Computed values

DFT (r2SCAN) gives non-crystalline Al$_{0.55}$Si$_{0.28}$Hf$_{0.17}$O$_{0.845}$N$_{0.587}$ (remark: a learned potential made the glass) a static relative permittivity ε$_r$ of 10.8.

r2SCAN with HSE06's shift gives non-crystalline Ge$_{27}$Te$_{40}$Se$_{33}$ (remark: a learned potential made the glass; this method failed a lab check: Tauc gap, between like materials) a computed optical band gap (Tauc) of 0.910 eV.

DFT (r2SCAN) gives non-crystalline Al$_{0.67}$B$_{0.33}$O$_{0.782}$N$_{0.479}$ (remark: a learned potential made the glass) a static relative permittivity ε$_r$ of 7.92.

r2SCAN+rVV10 gives non-crystalline 34.2Al$_2$O$_3$–51TiO$_2$–14.8SrO (mol%) (remark: a learned potential made the glass) a ρ of 3.617 g/cc, an elastic modulus (E) of 123 GPa, a cation coordination number (mean) of 5.21, an average distance between bonded atoms of 1.984 Å and a formation energy relative to the pure elements of -3.28 eV/atom.

r2SCAN with HSE06's shift gives amorphous Ge50Te33Se17 (remark: a learned potential made the glass) a refractive index n at λ = 1550 nm of 4.390.

r2SCAN with HSE06's shift predicts that non-crystalline 41ZrO$_2$–37HfO$_2$–22GeO$_2$ (mol%) (remark: a learned potential made the glass) has a computed optical band gap (Tauc) of 5.30 eV and a refractive index n at λ = 633 nm of 2.068.

r2SCAN with HSE06's shift predicts that non-crystalline 68.4SiO$_2$–24.3Al$_2$O$_3$–7.2P$_2$O$_5$ (mol%) (remark: a learned potential made the glass) has a computed optical band gap (Tauc) of 6.63 eV and a refractive index n at λ = 633 nm of 1.524.

DFT (r2SCAN) predicts that non-crystalline As$_{24}$Se$_{40}$S$_{36}$ (remark: a learned potential made the glass) has a static relative permittivity ε$_r$ of 7.68.

DFT (r2SCAN) predicts that amorphous Zn66In25Al9 oxide (remark: a learned potential made the glass) has a static relative permittivity ε$_r$ of 14.1.

r2SCAN+D3 gives non-crystalline As$_{44}$Se$_{56}$ (remark: a learned potential made the glass) an energy of formation (E$_{form}$) of -0.0279 eV/atom.

r2SCAN+rVV10 predicts that non-crystalline 51.4HfO$_2$–21.5La$_2$O$_3$–17.4Al$_2$O$_3$–9.7ZrO$_2$ (mol%) (remark: a learned potential made the glass) has a ρ of 6.724 g/cc, an elastic modulus (E) of 117 GPa, a cation coordination number (mean) of 6.06, an average distance between bonded atoms of 2.196 Å and a formation energy relative to the pure elements of -3.64 eV/atom.

DFT (r2SCAN) gives non-crystalline 69.3TiO$_2$–30.7La$_2$O$_3$ (mol%) (remark: a learned potential made the glass) a static relative permittivity ε$_r$ of 25.3.

r2SCAN with HSE06's shift gives non-crystalline Ge$_{24}$Se$_{55}$Te$_{21}$ (remark: a learned potential made the glass; this method failed a lab check: Tauc gap, between like materials) a computed optical band gap (Tauc) of 1.27 eV.

r2SCAN+rVV10 gives non-crystalline 73SnO$_2$–27ZrO$_2$ (mol%) (remark: a learned potential made the glass) a ρ of 6.103 g/cc, an elastic modulus (E) of 129 GPa, a cation coordination number (mean) of 6.01, an average distance between bonded atoms of 2.089 Å and a formation energy relative to the pure elements of -2.24 eV/atom.

r2SCAN with HSE06's shift predicts that non-crystalline 38.6ZnO–35.1SiO$_2$–17In$_2$O$_3$–9.4HfO$_2$ (mol%) (remark: a learned potential made the glass) has a computed optical band gap (Tauc) of 3.40 eV and a refractive index n at λ = 633 nm of 1.863.

r2SCAN with HSE06's shift predicts that non-crystalline Ge$_{15}$Te$_{72}$Se$_{13}$ (remark: a learned potential made the glass) has a refractive index n at λ = 1550 nm of 4.249.